Calculated properties

Calculations on a Pb-on-Ti substitution (Pb$_{Ti}$) in corundum-type titanium sesquioxide (1 in 16) with PET-OMAD-S (machine-learned potential) yield a substitution energy of 5.4 eV. With PBEsol, we obtain for a neutral Pd monovacancy (V$_{Pd}$) (next to 4 Hf and 8 Pd) in HfPd$_5$Cu$_2$ (#12) (32-atom cell, from the pure elements) a defect formation energy of 2.3 eV. Calculations on an atomically thin sheet of ordered W$_{0.5}$Mo$_{0.5}$SSe (#26) (1 layer) with r2SCAN+rVV10 yield a mean electron mass of 0.41 m_e. With r2SCAN+D3(BJ), we obtain for TiPd$_2$Zn (#139) (remark: doubtful: the average over energy may be far from the value at the Fermi level itself, and can even change the other way) a density of states within about 0.4 eV of the Fermi level of 0.701 states/eV per atom. With PET-OMAD-S (machine-learned potential), we obtain for a neutral Ti monovacancy (V$_{Ti}$) in TiNb$_2$N$_3$ (#187) (48-atom cell, from the pure elements) a defect formation energy of 3.6 eV. Calculations on an Au-on-Ti substitution (Au$_{Ti}$) in geikielite (magnesium metatitanate) (#148) (1 in 14) with PBEsol yield a net spin moment of the cell of 1 μB and a largest spin moment on one atom of 0.386 μB. With vdW-DF-C09, we obtain for the (110) ZrNbRu$_2$ surface (#225) (9.0 Å film) (remark: doubtful) a density of states within about 0.2 eV of the Fermi level of 0.619 states/eV per atom. With PBEsol, we obtain for Al2PSb (Fdd2) (remark: doubtful) a mean electron mass of 0.32 m_e.